[HSE06] AlNb₄ (space group C2/m): softest optical mode frequency at q = 0 (negative if unstable) = 99.68 cm⁻¹
[LDA] RuAl₂ (space group Fddd), +1.5% uniaxial strain along [010], other dimensions held: softest optical mode frequency at q = 0 (negative if unstable) = 134.0 cm⁻¹